[r²SCAN+rVV10] P42/nmc-phase Hf0.5Zr0.5O2 whose cation sites are 12.5% Ga and whose O sites are 3.12% vacant, the vacancies compensating the dopant, Hf14Zr14Ga4O62 SQS supercell, one configuration, matched to the polar phase's (111) plane at 0% biaxial strain, own lowest-energy orientation (remark: the tetragonal cell is distorted, and is tetragonal only on average): average Bader charge of Ga = 1.98 e, average Bader charge of Hf = 2.73 e, average Bader charge of Zr = 2.69 e, average Bader charge of O = -1.35 e
[r²SCAN+rVV10] fluorinated monoclinic HfO2(001), with 7.6 bridging F per nm², etch step HCl(g) → Cl (on 1 Hf) + H (on 1 O) (HCl splitting its H-Cl bond, starting over Hf and O), surface area of 1.06 nm² per cell (remark: not checked against measurements; the surface is metastable, as it has a lower form): product energy with respect to the separated reactants = -1.43 eV
[PBEsol ΔSCF on r²SCAN+rVV10 geometries] amorphous Si3N4 with NH2 and NH surface densities of 4.3 and 4.3 nm⁻², respectively, surface N atom (bonded to 3 H and Si; donating an H bond to N; 0.8 Å below the adsorbate-free surface's top heavy atom) beside intact adsorbed SiCl4, coverage = 0.86/nm2 (remark: its lab check passed, but had no case like this; one small patch, and a learned potential made the glass; the surface is metastable, as it has a lower form; a bond of the surface opens): N 1s XPS peak position on a binding-energy scale zeroed at the adsorbate-free surface's vacuum level and calibrated with one measured line = 404.17 eV, N 1s BE shift from the substrate signal = 3.01 eV
[LAK on r²SCAN geometries] amorphous InGaZnO4 with a low mass density of 5.24 g cm⁻³, O atom (bonded to 2 In and 1 Ga; 3.54 Å from the defect) at an O vacancy holding two H (charge +2; as one H on metal and a hydroxyl; the missing O was bonded to 2 Ga and 2 Zn; nearest metals Ga at 1.8 Å, Ga at 1.9 Å, Zn at 2.6 Å, Zn at 3.4 Å and Zn at 3.6 Å) (remark: such values missed their lab check; a learned potential made the glass; includes a lasting rearrangement of the glass): C_Q(¹⁷O) = 5.16 MHz
[rev-vdW-DF2//r²SCAN+rVV10] clean Ru(0001), reaction Ru(dmpd)2 → C14H21Ru* + H* (by C-H scission; Ru(dmpd)2 = bis(2,4-dimethylpentadienyl)ruthenium) at a full inhibitor layer of (dimethylamino)trimethylsilane (bound by SiMe3(NMe2) → SiC5H14N* + ½ H2; 1.9 per nm²), A = 1.57 nm² per cell (remark: not checked against measurements; the inhibitors move aside, over an unknown barrier): reaction energy to the adsorbed products, relative to the separated reactants = 0.31 eV
[r2SCAN] alpha-AlF3, W_{i} center (remark: the spin is unsure; a lower state may be missing): N_unpaired (q = -1) = 1, N_unpaired (q = -2) = 2
[optB88-vdW//rev-vdW-DF2] Co(CO)3* on Si-terminated CoSi2(111) precovered with 16.1 Si*/nm², in-plane cell area 1.12 nm² (remark: the same calculation in rev-vdW-DF2 missed its lab check on clean surfaces; an adsorbed state may be short-lived): ΔE_ads relative to the clean surface (positive = weaker adsorption) = 0.79 eV
[HSE06] Si, C_{Si}-N_{Si} complex, charge 0, spin 1/2, about C3v symmetry, nucleus: C with 3 Si at 1.90 Å, part of the defect and with the most spin (remark: sensitive to the k-mesh; rough, as it's sensitive to the k-mesh): smallest-magnitude principal value of the ¹³C hyperfine tensor = 20.2 MHz, principal ¹³C hyperfine coupling constant of intermediate magnitude = 20.2 MHz, principal ¹³C hyperfine coupling constant of largest magnitude = 168 MHz, core contribution to A_iso(¹³C) = -58.9 MHz
[RPBE on rescaled r²SCAN geometries] Nb in Im-3m, free-standing 2.35 nm thick (110) film, 10 atomic layers, 300 K, current along [001] (remark: not checked against measurements): width-normalised Sharvin conductance GSh/W = 51.3 G₀/nm, G_ballistic/A = 1.68 ×10¹⁵ S/m², area-normalized ballistic conductance relative to bulk = 0.889, (σ/τ)/(σ/τ)_bulk at equal constant τ = 0.809
[HISS] O vacancy near the amorphous HfO2/amorphous In3GaZn2O8 interface, d = 1.1 Å from interface 1 into a-HfO2, first shell 2 Hf / 1 Zn, EF = EV (a-In3GaZn2O8), μ ref. O2 molecule (remark: one site in one model; a lower structure may be missing; not checked against measurements): formation energy, charge state +2 = -2.06 eV
[CCSD(T)//ωB97X-D3(BJ)] electron-induced fragmentation of gas-phase MgS into S⁺, a neutral magnesium atom and 2 outgoing electrons (remark: not checked against measurements): thermodynamic threshold (T = 0 K) = 12.34 eV
[ωB97M-V/SMD//B3LYP-D4 with 12 explicit outer waters] the aqueous equilibrium [PtCl(H2O)3]⁺ ⇌ [PtCl(OH)(H2O)2] + H⁺ (remark: this method missed its lab check; the method's mean absolute error on like measurements is 1.6 log units): pK_a at 25 °C = 6.1, standard Gibbs free energy of reaction at 25 °C = 34.7 kJ/mol
[r²SCAN+rVV10] fluorinated wurtzite-type ZnO(0001) terminated by 5.6 bridge-bonded F per nm², following 1:2 O-to-F exchange of 5.5 O per nm², surface area of 1.08 nm² per cell (remark: the polar slab has an unscreened field): E_VBM − E_vac for the upper half of the slab = -7.83 eV, vacuum-referenced CBM projected on the upper half of the slab = -6.04 eV
[harmonic transition-state theory on rev-vdW-DF2] cleavage of hydrogen from surface-bound RuO3(OH), with RuO4 and H both staying adsorbed, on RuAl(100) terminated by aluminum (remark: this method missed its lab check on barriers; the surface itself rearranges): log10 of the site-normalized backward rate constant in s⁻¹ at unit coverages, 300 °C = 3.6
[r²SCAN+rVV10] clean Cu(111), reaction Ru(EtCp)(NC4H4) → Ru(EtCp)* + NC4H4* (Ru(EtCp)(NC4H4) = (ethylcyclopentadienyl)(pyrrolyl)ruthenium), A = 0.88 nm² per cell (remark: not checked against measurements): reaction energy to the adsorbed products, relative to the separated reactants = -1.19 eV
[HSE06 (relaxed in HSE06)] an O vacancy holding two H in amorphous In-Ga-Zn oxide (In:Ga:Zn = 1:1:2), mean over sites (remark: a learned potential made the glass; not checked against measurements): reaction energy per H for filling the vacancy from H2 gas (negative = favorable), charge state 0 when empty and 0 when filled, Fermi level at the CBM = 0.15 eV, reaction energy per H for filling the vacancy from H2 gas (negative = favorable), charge state +2 when empty and 0 when filled, Fermi level at the CBM = -0.19 eV
[r²SCAN+rVV10] hexafluorobutadiene adsorbed on dried amorphous SiO2, with strained, exposed Si and 1.4 free OH per nm², adsorbed as the whole molecule, 0.69 per square nanometre (remark: one small patch, and a learned potential made the glass; the surface is metastable, as it has a lower form; at best metastable, as a reacted form is lower in r2SCAN+rVV10): deformation energy of the substrate = 0.02 eV, deformation energy of the adsorbate = 0.07 eV, interaction energy between the distorted adsorbate and distorted surface = -0.79 eV, E_ads,nl (nonlocal dispersion part of the adsorption energy) = -0.53 eV
[r²SCAN+rVV10] freestanding (11-20)-oriented α-Al2O3 (corundum structure, R-3c) film 6 cation layers thick, indices w.r.t. 4.8×4.8×13.0 Å cell, O swapped for 2 F on both sides, 2× per side per 36 Å² (remark: the same calculation in HSE06 missed its lab check; the k-mesh can miss a band edge): ionization energy from the bulk VBM averaged over both surfaces = 9.64 eV
[HSE06 (relaxed in HSE06)] H_i defect in amorphous In-Ga oxide, cation ratio In:Ga = 3:1, mean value over the sites (remark: a learned potential made the glass; not checked against measurements; some of its traps are shallow in r2SCAN, and may ionise in a larger cell): energy change from the hydride to a hydroxyl with two neighboring trapped electrons at charge -1 = -0.54 eV
[r²SCAN+rVV10//rev-vdW-DF2] SiClCH3 on Si-terminated NiSi2(111) (remark: the same calculation in rev-vdW-DF2 missed its lab check): formation energy (gas-phase reference states: CH4, SiH4, HCl, H2) = -0.93 eV
[ωB97X-D3(BJ)] gaseous PO2F⁺, doublet, cation of: fluorodioxophosphorus: harmonic frequency 1 of 6 (lowest to highest) = 278 cm-1, harmonic frequency 2 of 6 (lowest to highest) = 373 cm-1, harmonic frequency 3 of 6 (lowest to highest) = 380 cm-1, harmonic frequency 4 of 6 (lowest to highest) = 890 cm-1, harmonic frequency 5 of 6 (lowest to highest) = 1099 cm-1, harmonic frequency 6 of 6 (lowest to highest) = 1449 cm-1
[PBEsol] MoSi2 in I4/mmm, randomly distributed N interstitials, 3.2 defects per 100 lattice sites: typical N–N nearest-neighbor distance = 5.04 Å, typical nearest-neighbor distance from N to Mo = 2.05 Å, typical nearest-neighbor distance from N to Si = 1.76 Å, typical Mo–Mo nearest-neighbor distance = 3.17 Å, typical nearest-neighbor distance from Mo to Si = 2.55 Å, typical Si–Si nearest-neighbor distance = 2.58 Å
[PBE0-D3(BJ)//ωB97X-D3(BJ)] polar dissociation of an isolated In(CF3)2 molecule to In(CF3)⁺ and CF3⁻ by electron impact (remark: not checked against measurements): thermodynamic threshold (T = 0 K) = 7.24 eV
[r²SCAN + transition-state theory with r²SCAN vibrations] PdSi in Pnma, Si on Pd's site paired with one Pd vacancy (remark: this method missed its lab check on diffusion in compounds; a lower path may exist): log10 Dd ∥ c (defect diffusivity in cm²/s, T = 300 °C) = -20.2
[r²SCAN+rVV10//rev-vdW-DF2] adsorbed layer of Si atoms on Co/Si-terminated CoSi(100), in-plane cell area 1.17 nm² (remark: not checked against measurements; the slab's lower magnetic state isn't used): adsorbate formation energy averaged over the layer, 0.9 nm⁻², with chemical potentials set by SiH4(g) and H2(g) = -0.26 eV, adsorbate formation energy averaged over the layer, 2.6 nm⁻², with chemical potentials set by SiH4(g) and H2(g) = -0.39 eV, adsorbate formation energy averaged over the layer, 12.8 nm⁻², with chemical potentials set by SiH4(g) and H2(g) = -0.38 eV, adsorbate formation energy averaged over the layer, 13.7 nm⁻², with chemical potentials set by SiH4(g) and H2(g) = -0.35 eV, adsorbate formation energy averaged over the layer, 15.4 nm⁻², with chemical potentials set by SiH4(g) and H2(g) = -0.28 eV
[PBEsol on r²SCAN geometries] BN in F-43m, CTB on (111), rotational twin, εxx = εyy = +2% (x, y in the twin plane): potential energy offset for electrons across the fault, cation-face side minus anion-face side = 0.053 eV
[PBE0-D3(BJ)//ωB97X-D3(BJ)] the gas-phase dissociative ionization e⁻ + ClF → Cl + F⁺ + 2 e⁻ (remark: not checked against measurements): thermodynamic threshold (T = 0 K) = 19.97 eV
[rev-vdW-DF2//r²SCAN+rVV10] Mo(110) with a (2×1) array of threefold-coordinated O adatoms at a coverage of 0.5 ML, reaction SiMe3(NMe2) → SiMe3* + NMe2* (SiMe3(NMe2) = (dimethylamino)trimethylsilane), A = 1.12 nm² per cell (remark: not checked against measurements): reaction energy to the adsorbed products, relative to the separated reactants = -1.45 eV
[r2SCAN] amorphous In-Ga-Zn-O (In:Ga:Zn = 5:1:6), O atom (of a hydroxyl; neighbours In at 2.10 Å (which has 4 O), In at 2.26 Å (6 O); H at 0.979 Å; 0.98 Å from the defect) at interstitial H (charge +1; as a hydroxyl; nearest metals Zn at 2.5 Å, Zn at 2.6 Å, In at 2.6 Å, In at 2.6 Å and In at 2.8 Å) (remark: not checked against measurements; a learned potential made the glass; without the cell's charged background, about 0.2 eV higher per unit of positive charge; with the core hole its sign may differ): initial-state O 1s core-level binding energy shift relative to the O average in the defect-free film = 1.09 eV, initial-state contribution to the O 1s binding energy shift, referenced to the same atom with no defect present = 0.85 eV
[HSE06 (partly with r²SCAN force constants) + T-matrix and Boltzmann transport] GaN, Pb_{Ga} center, defect charge +1, conc. 1E20 cm-3, w/o free-carrier scattering, directional avg. (remark: the same calculation in r2SCAN missed its lab check on dopants that give free carriers; the defect's scattering is probably a little low; from a small supercell, whose images affect the defect strongly): LTC at 300 K with the defect modelled solely by changes in interatomic force constants = 188 W/m-K
[scalar-relativistic MP2] isolated neutral Ti–Rb atom pair, ΔE = E_pair − ΣE_atom, lowest electronic state identified (remark: not checked against measurements): interaction energy at a separation of 0.4 Å = 2721.5 eV, interaction energy at a separation of 0.45 Å = 1920.0 eV, interaction energy at a separation of 0.5 Å = 1401.4 eV, interaction energy at a separation of 0.6 Å = 812.6 eV, interaction energy at a separation of 0.7 Å = 501.8 eV, interaction energy at a separation of 0.8 Å = 317.2 eV
[harmonic transition-state theory on rev-vdW-DF2] NH* + O* → OH* + N* on an Al/Rh-terminated RhAl(110) slab (remark: this method missed its lab check on barriers): log10 of the forward rate constant in site⁻¹ s⁻¹ at 200 °C and unit coverages = -7.8, log10 of the forward rate constant in site⁻¹ s⁻¹ at 300 °C and unit coverages = -4.2, log10 of the forward rate constant in site⁻¹ s⁻¹ at 400 °C and unit coverages = -1.7, log10 of the site-normalized backward rate constant in s⁻¹ at unit coverages, 300 °C = 4.2